Formula & Space group & Method & Result \\
\hline
orthorhombic Y$_2$Au$_3$Ga$_5$ & No. 36 & DFT-r2SCAN & plasma frequency 3.55 eV; rms Fermi velocity 5.72 ×10⁵ m/s; resistivity times mean free path 24.2 ×10⁻¹⁶ Ω m²; lowest plasma frequency 2.26 eV; highest plasma frequency 4.80 eV; resistivity times mean free path along best axis 13.1 ×10⁻¹⁶ Ω m² \\
Ba2TmCu3O7 & Pmmm & DFT-r2SCAN & nearest neighbours (Cu–O) 1.85 Å; nearest neighbours (Tm–O) 2.35 Å; nearest neighbours (Ba–O) 2.72 Å \\
Y2Pt2Zn15 & R-3m & DFT-r2SCAN & electrons per atom (filled shells, Y 4d) 2.8; band centre from the Fermi level (filled shells, Y 4d) -2.26 eV; electrons per atom (filled shells, Pt 5d) 9.3; band centre from the Fermi level (filled shells, Pt 5d) -3.33 eV; electrons per atom (filled shells, Zn 3d) 10; band centre from the Fermi level (filled shells, Zn 3d) -7.70 eV \\
cubic TiMnCoSn & No. 216 & DFT-r2SCAN & magnetisation 0.77 T; spin polarisation at Fermi level -65 % \\